Computed values

According to r2SCAN, Li2Mg6Al(0 1 1) surface (Fmmm) has an E_vac − EF of 3.35 eV.
At the r2SCAN level, La5Si4(1 1 0) surface (P4_12_12) shows an E_vac − EF of 2.56 eV.
According to PBEsol, Y2PtGe(1 0 0) surface (P2_1/m) has an E_vac − EF of 3.10 eV.
At the r2SCAN+rVV10 level, the (110) surface of Sc3SbS (Pnma) shows an E_vac − EF of 3.39 eV.
At the r2SCAN level, SrPdCu(1 0 1) surface (Pnma) shows an E_vac − EF of 2.35 eV.
At the r2SCAN level, MnFe4Ga(0 0 1) surface (P-1) shows an E_vac − EF of 3.79 eV.
At the r2SCAN level, Ca13Au7(4-1-32) surface (R-3) shows an E_vac − EF of 2.87 eV.
According to r2SCAN+rVV10, Sc6Se5(1 0 -1) surface (C2/m) has an E_vac − EF of 3.18 eV.
According to r2SCAN, the (10-11) surface of ZrCu2P2 (P-3m1) has an E_vac − EF of 4.21 eV.
According to r2SCAN, Y8FeNi7Bi8(1 0 0) surface (F-43m) has an E_vac − EF of 3.41 eV.
At the r2SCAN level, LiCuIn4(2 1 1) surface (I4/mcm) shows an E_vac − EF of 3.71 eV.
At the r2SCAN+rVV10 level, Y6GaS4(1 3 0) surface (Cmcm) shows an E_vac − EF of 2.91 eV.
At the PBEsol level, HfNi4Pd(1 1 0) surface (F-43m) (treated as non-magnetic) shows an E_vac − EF of 4.38 eV.
At the r2SCAN level, TaCuGa2(1 1 1) surface (P4/mmm) shows an E_vac − EF of 4.68 eV.
At the r2SCAN level, the (100) surface of Sc12Co6In (Im-3) shows an E_vac − EF of 3.14 eV.
At the r2SCAN+rVV10 level, La6GaSi2(1 1 0) surface (Immm) shows an E_vac − EF of 3.13 eV.
At the r2SCAN level, ThPt2Si2(1 0 3) surface (P4/nmm) shows an E_vac − EF of 4.19 eV.
According to r2SCAN+rVV10, the (0001) surface of shandite Rh3Sn2S2 (R-3m) has an E_vac − EF of 4.79 eV.
At the r2SCAN level, Y5In2O2(0 1 1) surface (Imma) shows an E_vac − EF of 3.28 eV.
At the r2SCAN level, Ni25Si9(10-10) surface (P-3) (treated as non-magnetic) shows an E_vac − EF of 4.94 eV.
According to r2SCAN, Ta3Si(2 1 0) surface (P4_2/n) has an E_vac − EF of 3.84 eV.
At the r2SCAN level, TiCu3Zn(0 0 1) surface (Cmcm) shows an E_vac − EF of 4.47 eV.
According to r2SCAN, TbMgGa3(1 1 0) surface (I-4m2) has an E_vac − EF of 3.94 eV.
According to r2SCAN, Pd13Al2(-2 1 1) surface (P-1) has an E_vac − EF of 5.06 eV.